An O atom (bonded to 2 H, and to Zr of the surface; donating an H bond to O) of intact adsorbed H2O on clean m-ZrO$_2$(-111) (coverage = 0.75/nm2) was studied in r²SCAN on r²SCAN+rVV10 geometries (remark: at best metastable, as a reacted form is lower), where its ground-state Bader charge of O equals -1.33 e, its final-state Bader charge of O, including the core-hole charge equals -0.82 e and its extra electrons in the adsorbate's Bader volumes with the core hole relative to the ground state (overestimate of charge transfer) equals 0.24. Within harmonic transition-state theory on RPBE//rev-vdW-DF2, *CH$_3$CHCH$_2$N(CH$_3$)CH$_3$ → *CH$_3$CHCH$_2$ + *N(CH$_3$)$_2$ on the Al-terminated (10-11) facet of Ni$_2$Al$_3$ is found to have a log10(k$_f$/s⁻¹) at 200 °C of 4.0, a log10(k$_f$/s⁻¹) at 300 °C of 5.9, a log10(k$_f$/s⁻¹) at 400 °C of 7.3 and a log10 k$_b$ (s⁻¹ per site, unit coverages) at 300 °C of -5.8. H in an interstitial position (H$_\text{i}$) in zincblende boron nitride (trigonal C_3v center, charge q = 0) was studied in HSE06 at r²SCAN's lattice, where its bond length r(H–N) at the defect centre (96-site cell, one-point Brillouin-zone sampling) equals 1.051 Å and its hydrogen–nitrogen contact distance to the closest acceptor in front of the defect's H (supercell of 96 sites, single-k-point sampling) equals 2.066 Å. a single Au adatom on Cu(111) under 3% of biaxial compression was studied in r²SCAN+rVV10, where its d$_{TS}$(ad–Cu), shortest, lowest-barrier hop equals 2.45 Å, its perpendicular height at the transition state for the most favourable hop, referenced to the clean surface's highest atom equals 2.00 Å, its QTAIM (Bader) charge at the saddle point of the lowest-barrier hop equals -0.28 e and its adatom spin moment magnitude (Hirshfeld) at the lowest-barrier hopping saddle point equals 0.00 μ_B. One Kr atom in TiSi$_2$O$_6$ in the amorphous state was studied in r²SCAN+rVV10 (remark: not checked against measurements; a learned potential made the glass; in some cells counted from a lower form of the glass), where its solution energy E$_{sol}$ at the lowest-energy site (gas-phase reference, negative = bound, median over 5 simulation cells) equals -0.28 eV and its median solution energy over 5 cells with zero-point correction (most favourable site in each, relative to the free gas, negative if bound) equals -0.27 eV. An O atom (bonded to 3 In and 1 Zn at 2.02 to 2.15 Å) in amorphous multicomponent oxide with In, Ga and Zn cations in a mole ratio of 3:1:1 (quenched, defect-free, sample ID 6) was studied in LAK on r²SCAN geometries (remark: such values missed their lab check; a learned potential made the glass), where its NQCC C_Q for ¹⁷O equals -1.58 MHz. A Mn-for-Si substitution (MnSi) in 4H-silicon carbide (orientation-averaged, quasicubic silicon position in the 4H lattice, net charge -1, 4 unpaired e⁻, defect conc. 1 x 10^20 cm^-3, free-carrier scattering not included) was studied in PBEsol (partly with r²SCAN force constants) + T-matrix and Boltzmann transport (remark: the same calculation in r2SCAN missed its lab check on dopants that give free carriers; the defect's scattering is probably a little low; leaves out scattering by the defect's spin or reorientation; rough, as its electronic state depends on the k-points; rough, as an atom is too loosely held to be harmonic; sensitive to a small gap between the defect's levels), where its κ$_L$ reduction at 300 K equals 80 % and its defect-induced thermal resistivity at 300 K equals 9.5 m K/kW. a single Bi adatom at an A step (with a square microfacet) of Co(0001) was studied in r²SCAN+rVV10 (remark: this method missed its lab check on barriers), where its E$_d$ for hopping along the lower side of the step edge equals 0.269 eV, its downhill hopping barrier across the step, from the upper edge equals 0.721 eV and its step-edge exchange barrier for downward transport, referenced to the adatom at the upper edge equals 0.354 eV. O vacancy near the amorphous HfO$_2$/amorphous SiO$_2$ interface (0.3 Å into the amorphous SiO2 from interface 2, total charge +1, reaction: H in the O vacancy → the vacancy + H on a nearby anion) was studied in HISS + transition-state theory with a kT/h prefactor (remark: one path at one site in one model; not checked against measurements), where its base-10 logarithm of the zero-point-corrected forward rate in s⁻¹ at 125 °C equals -18.8 and its base-10 logarithm of the zero-point-corrected forward rate in s⁻¹ at 400 °C equals -5.6. Within r²SCAN+rVV10, the reaction Si-H + CH3OH → Si-OCH3 + H2 of one molecule with one Si-H bond in H$_{12}$Si$_{108}$ model of a-Si:H with 10% H (at one representative 1.5 Å bond, attacked Si with bond lengths Si–H 1.50 Å and Si–Si 2.38, 2.39 and 2.41 Å, leaving H bonded to 1 Si) (remark: barely checked against measurements; a learned potential made the glass; probably about 0.2 eV too low, to judge by coupled cluster on molecules) is found to have a barrier to reaction from the molecule's energetically most favourable state beside the bond of 2.49 eV. Within LAK on r²SCAN geometries, an O atom (bonded to 3 Ga at 1.89 to 1.92 Å) (the lower in coupling of 2 such) in Ga$_2$O$_3$ in the amorphous state (quenched, defect-free, sample ID 8) (remark: such values missed their lab check; a learned potential made the glass) is found to have a NQCC C_Q for ¹⁷O of 5.35 MHz. Within harmonic transition-state theory on r²SCAN+rVV10//rev-vdW-DF2, cyclo[CCCH$_2$CH$_2$CH(O)CCH$_2$CH](ads) + O(ads) → cyclo[CCCH$_2$CH$_2$CH(O)CCHCH](ads) + OH(ads) on Ir(100) (remark: the same calculation in rev-vdW-DF2 missed its lab check on barriers) is found to have a log10 of the forward rate constant in s⁻¹ at 200 °C, per site at unit coverages of 2.6, a log10 of the forward rate constant in s⁻¹ at 300 °C, per site at unit coverages of 4.5, a log10 of the forward rate constant in s⁻¹ at 400 °C, per site at unit coverages of 5.7 and a log10 k$_b$ (s⁻¹ per site, unit coverages) at 300 °C of 1.8. Within r²SCAN+rVV10, the reaction PH2C(CH3)3(g) → PHC(CH3)3* + H* (dissociative adsorption) at facing atoms of two dimer rows (bare Si and bare Si) on clean Si(001)-2×1 (2.36 nm² cell) (remark: a state with two lone dangling bonds may have a lower, spin-polarized form) is found to have a P-Si bond length of the newly formed bond in the product of 2.26 Å and a H-Si bond length of the newly formed bond in the product of 1.49 Å. Within r²SCAN+rVV10, a short-circuited Mo(110)/Hf$_{0.5}$Zr$_{0.5}$O$_2$(001)/Mo(110) capacitor with a polar Pca2_1 film (8 cation planes thick, ordered alloy, bcc Mo strained to fit the film, abrupt single-domain model, polarization counted from cubic fluorite, with Hf in place of all the outermost cations at its top interface, polarized away from the top interface, planes counted from the interface that the polarization points away from) (remark: not checked against measurements) is found to have a mean QTAIM charge of the cations in cation plane 7 of 2.66 e and a mean QTAIM charge of the cations in cation plane 8 of 2.27 e. Within r²SCAN+rVV10, initially bare monoclinic WO3(001), after adsorbing 2.8 HCl per nm² (1.08 nm² cell) (remark: from a provisional projection) is found to have a mean H-O ICOHP for added hydrogen bonded to 1 O of -8.88 eV and a ⟨ICOBI⟩(H–O), added H, CN_O = 1 of 0.71. Gallium on a boron site at a coherent twin boundary (CTB) on (111) in boron arsenide [F-43m] (rotation-type twin, total supercell charge 0) was studied in r²SCAN (VASP), where its Bader charge of Ga at the site nearest the fault plane equals 0.6 e, its distance from Ga on the site closest to the fault plane to its nearest As neighbor equals 2.297 Å, its distance of the Ga atom from its nominal position when occupying the site nearest the fault plane equals 0.01 Å, its Bader charge of Ga far from the fault equals 0.6 e, its minimum Ga–As distance far from the fault plane equals 2.295 Å and its off-site shift Δr(Ga) at a site remote from the fault equals 0.00 Å. Within r²SCAN, O on C's site with added H near the interface of nitrided SiO2 on the polar faces of 4H-SiC (6.8 Å into the 4H-SiC from interface 1, the Si face, (0001), of 4H-SiC against nitrided SiO2) (remark: one site in one model; not checked against measurements) is found to have a binding energy of H relative to a free H atom (positive if bound), charge state +2 before and after binding of -0.47 eV. the reaction MoI* + H* → Mo* + HI* on Mo/Si-terminated tetragonal MoSi2(110) was studied in optB88-vdW//rev-vdW-DF2 (remark: the same calculation in rev-vdW-DF2 missed its lab check; no saddle, and the path may rise further), where its barrier along the proposed path, relative to the separately adsorbed reactants equals 1.81 eV. Within BEEF-vdW + harmonic transition-state theory on rescaled rev-vdW-DF2 geometries and vibrations, diffusion of F toward the bulk at the Al/Ir-terminated IrAl(110) surface (F coverage 5.9 nm⁻² (3 per cell), least strongly bound atom, lowest-energy adsorption site → lowest-energy subsurface site (depth ≤ 2.15 Å), others stay on the surface) (remark: not checked against measurements; a whole plane shifted sideways, so it may depend on the slab's size; the saddle leads to a state with another adatom moved) is found to have a log₁₀[k(200 °C)/s⁻¹] of -43.1, a log₁₀[k(300 °C)/s⁻¹] of -33.5 and a log₁₀[k(400 °C)/s⁻¹] of -26.9. Within DD-PBE0 on HSE06 geometries, the Nb-vacancy pair (NbHf–VO) in monoclinic hafnium oxide (charge -2, spin 1/2, on the O site with 4 Hf at a mean 2.20 Å, about C1 symmetry, nucleus: Nb with 6 O at 2.08 to 2.36 Å, part of the defect and with the most spin) (remark: transition-metal guests' couplings missed their lab check; much of the isotropic part may be the PAW potential's error; the PAW potential put a test molecule's isotropic part far off; the orbital term is left out, and may be large) is found to have a ⁹³Nb isotropic hyperfine coupling constant of -187 MHz. Al on Si's site next to a vacancy of O in ZrSiO4 [I41/amd] (in its lowest form at each charge) was studied in r²SCAN (remark: the supercell may bias an open shell's anisotropy; not checked against measurements), where its lowest principal value of the force dipole tensor at defect charge q = 0 (positive when it dilates the crystal) equals 0.2 eV, its middle principal value of the elastic dipole tensor P$_{ij}$ at q = 0 (positive = expands the crystal) equals 1.0 eV and its elastic dipole tensor, max. principal value (q = 0, > 0 for expansion) equals 7.0 eV. A surface F atom (bonded to Al; 0.1 Å below the adsorbate-free surface's top heavy atom; one of 7 alike) beside intact adsorbed SiH2Cl2 on AlN(0001) with 3/4 ML of F (1 ML = one per top-layer Al atom) (coverage = 1.00/nm2) was studied in HSE06 ΔSCF on r²SCAN+rVV10 geometries (remark: its lab check passed, but had no case like this; the slab has an unscreened polarization field; the slab's own field lowers the top's lines by roughly 0.55 eV against the substrate's; at best metastable, as a reacted form is lower; a bond of the surface opens), where its F 1s binding energy (referenced to the vacuum level of the adsorbate-free surface, calibrated to one measured line) equals 690.00 eV. the reactant complex of the gas-phase ligand exchange TiH3F + AlH3 → TiH4 + AlH2F (singlet) was studied in ωB97X-D3(BJ), where its r(Al–F) for the bond made in the reaction equals 3.96 Å and its MBO(Al–F) for the bond formed during the reaction equals 0.00. Within rev-vdW-DF2, the reaction HfBr* → Hf* + Br* on the Hf/N-terminated HfN(100) surface is found to have a breaking Hf-Br bond distance at the TS of 3.87 Å, an imaginary frequency of the transition state (magnitude, rigid slab) of 10 cm⁻¹, a net charge on the adsorbate at the saddle point (Bader partitioning) of -0.39 e and a ΔE$_{ZPE}$‡ for the forward reaction of -0.01 eV.